Calculations on PuYNBr3 (C2/m) with r²SCAN+rVV10 yield an yttrium 4d occupation number per atom of 1.5, an occupied Y 4d band centre relative to the VBM of -3.72 eV, a plutonium 6d occupation number per atom of 1.5, an occupied Pu 6d band centre relative to the VBM of -3.74 eV, a plutonium 5f occupation number per atom of 5.2 and an occupied Pu 5f band centre relative to the VBM of -0.82 eV.